First-principles data

Within HSE06, SrLa2Pd4Ge4 (space group Immm) is found to have a calculated bandgap of 0.0 eV.
Mn2CrV3(PO4)6 (space group P1) was studied in r2SCAN+U, where its total magnetic moment per atom equals 0.0 μ_B/atom.